1. (101) surface of α-cristobalite SiO$_{2}$ with 4.9 Q³ silanols/nm², gain peak (mostly the Mo-H stretch of MoH bonded to two N and O) in the infrared difference spectrum (after less before, reacting groups only, field normal to the surface, 20 cm-1 line width) of the step O-Mo(NMe2)3* → O-MoH(NMe2)2* + MeN=CH2 (earlier: Mo(NMe2)4 binds at O-H and loses NMe2 as HNMe2), 1.6 nm² cell: r2SCAN+rVV10 (remark: such values missed their lab check in r2SCAN+rVV10; the product may have lower forms) wave number (harmonic) 1810 cm⁻¹